Compound; System; Functional; Remark; Result
amorphous In-Ga oxide (In:Ga = 1:2); "O atom (bonded to 3 Ga; 2.65 Å from the defect) at interstitial H (charge -1; as H on metal; nearest metals Ga at 1.5 Å, Ga at 2.2 Å, Ga at 2.8 Å, Ga at 3.1 Å and Ga at 3.7 Å)"; LAK on r2SCAN geometries; "such values missed their lab check; a learned potential made the glass; usually not the lowest form at this charge; includes a lasting rearrangement of the glass"; ¹⁷O quadrupole coupling C_Q (eQV_zz/h) 4.75 MHz
(0001) surface of β-Si₃N₄ with NH₂ and NH coverages of 6.0 and 6.0 nm⁻²; "C atom (in C2H5Zn; bonded to 2 H, C and Zn) of the adsorbed product of the step N-H* + ZnEt2 → N-ZnEt* + C2H6, coverage = 0.67/nm2"; PBEsol ΔSCF on r2SCAN+rVV10 geometries; "its lab check passed, but had no case like this; the product may have lower forms"; BE(C 1s) relative to E_vac of the surface prior to adsorption (single-line experimental calibration) 287.60 eV
Rh(CH₂CHCH₂)(CO)₂* → Rh(CH₂CHCH)(CO)₂* + H* on Rh(211); -; r2SCAN+rVV10//rev-vdW-DF2; "this method puts whole depositions too far uphill; the slab's lower magnetic state isn't used"; reaction energy relative to isolated adsorbed species, without coadsorbate interactions -0.14 eV
Si(100)-(2×1), with one H on each dimer atom; F atom (bonded to Si of the surface) of reacted hexafluorobutadiene (split into C4F5 (on Si) and F (on Si)), coverage 0.85 per nm²; HSE06 ΔSCF on r2SCAN+rVV10 geometries; "not checked against measurements; other products may be lower"; F 1s XPS chemical shift with respect to the F atom of gas-phase C₄F₆ that is bound to C and lies 1.35 Å from its non-hydrogen neighbour -3.38 eV
amorphous hydrogenated silicon carbonitride (a-SiCN:H) containing 39 at.% hydrogen (Si₃₆N₂₂C₂₈H₅₄ model); reaction Si-H + HF → Si-F + H2 of one molecule with one Si-H bond, one representative 1.47 Å bond, attacked Si coordinated by 1 H and 3 N, leaving H by 1 Si; rev-vdW-DF2 on r2SCAN+rVV10 geometries; "the same calculation in r2SCAN+rVV10 missed its lab check on reaction energies; the glass is a bond-switching model"; reaction energy (relative to the gas-phase molecule and pristine glass, by-product in the gas phase, negative if exothermic) -1.38 eV
SiCl₂CH₂CHCH₂(ads) → CH₂CHCH₂(ads) + SiCl₂(ads) on RhSi(011) with Si termination, MnP structure type, axes b < a < c; -; r2SCAN+rVV10//rev-vdW-DF2; the same calculation in rev-vdW-DF2 missed its lab check; transition-state energy relative to the adsorbed reactant 0.46 eV
gas-phase reaction Co(tmeda)Cl₂ + AlH₃ → CoH(tmeda)Cl + AlH₂Cl; tmeda: tetramethylethylenediamine; r2SCAN-D4//ωB97X-D3(BJ); not checked against measurements; Δ_rH(298 K) 12.7 kJ mol⁻¹
monoclinic hafnia; (N(O)–N(O)) defect complex, charge +3, spin 1/2, on the O site with 3 Hf at a mean 2.08 Å and the O site with 3 Hf at a mean 2.08 Å, about C1 symmetry, nucleus: O with 4 Hf at 2.09 to 2.35 Å, 2.71 Å from the atom with the most spin; DD-PBE0 on HSE06 geometries; -; "Fermi contact hyperfine coupling a_iso of ¹⁷O -3.98 MHz; b(¹⁷O) in A∥ = a + 2b -1.57 MHz; ¹⁷O nuclear quadrupole coupling e²Qq/h 0.68 MHz; Voronoi atomic spin population ρ 0.009 electrons"
decomposition of adsorbed AlH(N(CH₃)₃) to adsorbed Al(N(CH₃)₃) and an adsorbed hydrogen atom on the Al/Rh-terminated (110) surface of RhAl; -; harmonic transition-state theory on r2SCAN+rVV10//rev-vdW-DF2; the same calculation in rev-vdW-DF2 missed its lab check on barriers; "log₁₀ of the forward rate constant k_f (s⁻¹) at 200 °C 13.0; log₁₀ of the forward rate constant k_f (s⁻¹) at 300 °C 13.1; log₁₀ of the forward rate constant k_f (s⁻¹) at 400 °C 13.1; log10 k_b (s⁻¹ per site, unit coverages) at 300 °C 11.1"
dissociation of SiCl₃I* into SiCl₂I* and Cl* on the Si-terminated TiSi(210) surface (lattice parameters b < c < a); -; rev-vdW-DF2; not checked against measurements; reaction energy relative to isolated adsorbed species, without coadsorbate interactions -1.80 eV
clean Ru(0001) surface; "reaction Ru(PhEt)(Et-chd) → Ru(PhEt)* + Et-chd* (Ru(PhEt)(Et-chd) = (1-ethyl-1,4-cyclohexadiene)(ethylbenzene)ruthenium) at a full inhibitor layer of trimethoxy(propyl)silane (bound by Si(nPr)(OMe)3 → SiC6H15O3* + ½ H2; 1.9 per nm²), 1.57 nm² supercell, gas pressure 10 Pa"; transition-state theory on optB88-vdW//r2SCAN+rVV10; "not checked against measurements; a by-product's leaving isn't counted; a higher saddle may lie on the way; a spectator ligand has slipped on or left its metal; from a constrained structure, not a true saddle; the inhibitors move aside, over an unknown barrier; the product can fall back, so it assumes a further step that takes 1 s; with estimated vibrations"; "base-10 logarithm of the per-site net rate in s⁻¹ at 150 °C, assuming no competing reactions -25.0; base-10 logarithm of the per-site net rate in s⁻¹ at 250 °C, assuming no competing reactions -20.2; base-10 logarithm of the per-site net rate in s⁻¹ at 350 °C, assuming no competing reactions -17.0"
the gas-phase dissociative electron attachment e⁻ + PtO(OH)2 → Pt(OH)2⁻ + O; -; ωB97M-V//ωB97X-D3(BJ); not checked against measurements; thermodynamic threshold (T = 0 K) 0.37 eV